DFT results

Ba2AgO3 (barium silver oxide) in Immm, orthorhombic | r²SCAN | enthalpy of formation: -2.04 eV per atom